Compound	Space group	System	Functional	Result
Fe4ZrHf3	P4/mmm	-	PBEsol	formation energy -0.32 eV/atom
Al3Ca2Si4	P21	Ca-site Mg (MgCa) (site 1 of 2), 1 in 8	r2SCAN	density of states within about 0.4 eV of the Fermi level 0.323 states/eV per atom